Fe2Sc2GeSiC (space group Cm, #8)
functional: DFT (r2SCAN)
maximum integrated spin magnetization within an atomic sphere: 2.10 μB

VIrPdO6 (space group P-31c, #163)
functional: hybrid DFT (HSE06)
theoretical band gap: 0.82 eV

La3NiCu3 (space group Imm2)
functional: DFT (r2SCAN)
number of 5d electrons per lanthanum atom in filled states: 2.3
La 5d-band center vs. EF (occupied states): -1.92 eV
number of 4f electrons per lanthanum atom in filled states: 0.2
La 4f-band center vs. EF (occupied states): -1.72 eV
number of 3d electrons per nickel atom in filled states: 8.9
Ni 3d-band center vs. EF (occupied states): -1.78 eV

La6SiTe5 (space group C2/m, #12)
functional: hybrid DFT (HSE06)
theoretical band gap: 0.00 eV